First-principles data

the third TS of the Si-N hydrolysis of Si(NH2)2(OH)-NHSiH3 (Si3N4 cluster model) in water (6 further explicit waters, in pure water, associative path; at this point: 2 H transfers) was studied in ωB97M-V/SMD//B3LYP-D4, where its Si-N Wiberg bond order (bond to the leaving group) equals 0.76, its intrinsic atomic orbital charge on the central Si equals 1.76 e and its intrinsic atomic orbital charge on the leaving N equals -1.18 e.